Formula  Case  Functional  Remark  Result
aqueous cleavage of the Si-O bond of SiF-O at a corner of the cube Si8O12, whose other corners bear H (a cluster model of SiO2) by water  in neat water with 3 additional explicit waters, associative route  r2SCAN-D4/SMD//B3LYP-D4  this method missed its lab check  Gibbs free energy of the reactant complex relative to the separated reactants at 25 °C 20.3 kJ/mol; Gibbs free energy change for forming the intermediate adduct from the separated reactants at 25 °C 47.1 kJ/mol; G(TS2) − ΣG(isolated reactants) for Si–O bond breaking with 2 H transfers at 25 °C 58.6 kJ/mol; free energy of the product complex with respect to the isolated reactants at 25 °C 7.3 kJ/mol
F⁻-induced In–O bond scission in the In2O3 model cluster In(OH)2(H2O)-OIn(OH)2(H2O) in water  3 added explicit waters, c(etchant) = 1 mol/L, via initial addition of the new group to the metal  ωB97M-V/SMD//B3LYP-D4  this method missed its lab check; includes the metal's uptake of water; the metal may hold too few waters; forms with a further bridge, which can be much lower, were left out  Gibbs free energy of the reactant complex relative to the separated reactants at 25 °C -39.4 kJ/mol; G_rel of the 1st TS (forming In–F bond, 25 °C, zero at separated reactants) -8.4 kJ/mol; relative Gibbs energy ΔG of the intermediate (bond uncleaved, incoming non-water group bound to the metal, 25 °C, separated reactants as zero) -46.1 kJ/mol; ΔG of TS2 vs. separated reactants (In–O cleavage, 25 °C) -7.8 kJ/mol; free energy of the product complex with respect to the isolated reactants at 25 °C -19.8 kJ/mol